Simulation summary

PBE with spin-orbit coupling, by independent particles and with the shift to HSE06's gap, at long wavelengths gives AgNaAs2S4 (P1, no. 1) (gap: HSE06, wavelength: 589, thickness: 500) a n(0) (IPA, with SOC) of 2.94 and a static-limit birefringence Δn(0) at the independent-particle level (SOC included) of 0.732.
r2SCAN with spin-orbit coupling, by independent particles and with the shift to HSE06's gap, at long wavelengths predicts that W3P2Se6F6 (P321, no. 150) (gap: HSE06, wavelength: 589, thickness: 500) has a n(0) (IPA, with SOC) of 2.61 and a static-limit birefringence Δn(0) at the independent-particle level (SOC included) of 0.580.
PBE with spin-orbit coupling, by independent particles and with the shift to HSE06's gap, at long wavelengths predicts that platinum diarsenide (Pa-3, no. 205) (gap: HSE06, wavelength: 589, thickness: 500) has a n(0) (IPA, with SOC) of 4.72 and a static-limit birefringence Δn(0) at the independent-particle level (SOC included) of 0.000.
PBE with spin-orbit coupling, by independent particles and with the shift to HSE06's gap, at long wavelengths gives AcTlTe2 (R-3m, no. 166) (gap: HSE06, wavelength: 589, thickness: 500) a n(0) (IPA, with SOC) of 2.97 and a static-limit birefringence Δn(0) at the independent-particle level (SOC included) of 0.037.
PBE with spin-orbit coupling, by independent particles and with the shift to HSE06's gap, at long wavelengths predicts that AuGaO3 (Pmma) (gap: HSE06, wavelength: 589, thickness: 500) has a n(0) (IPA, with SOC) of 2.29 and a static-limit birefringence Δn(0) at the independent-particle level (SOC included) of 0.520.
PBE with spin-orbit coupling, by independent particles and with the shift to HSE06's gap, at long wavelengths predicts that NiGe2Se4 (P2/m, no. 10) (gap: HSE06, wavelength: 1550, thickness: 500) has a n(0) (IPA, with SOC) of 3.02 and a static-limit birefringence Δn(0) at the independent-particle level (SOC included) of 0.371.
PBE with spin-orbit coupling, by independent particles and with the shift to HSE06's gap, at long wavelengths predicts that OsMg2H6 (R-3, no. 148) (gap: HSE06, wavelength: 532, thickness: 500) has a n(0) (IPA, with SOC) of 2.24 and a static-limit birefringence Δn(0) at the independent-particle level (SOC included) of 0.000.
r2SCAN with spin-orbit coupling, by independent particles and with the shift to HSE06's gap, at long wavelengths gives HgIn2Se2 (P-6m2) (gap: HSE06, wavelength: 589, thickness: 500) a n(0) (IPA, with SOC) of 2.78 and a static-limit birefringence Δn(0) at the independent-particle level (SOC included) of 0.273.
r2SCAN with spin-orbit coupling, by independent particles and with the shift to HSE06's gap, at long wavelengths gives Hg6PF9Te4 (R3, no. 146) (gap: HSE06, wavelength: 589, thickness: 500) a n(0) (IPA, with SOC) of 2.00 and a static-limit birefringence Δn(0) at the independent-particle level (SOC included) of 0.011.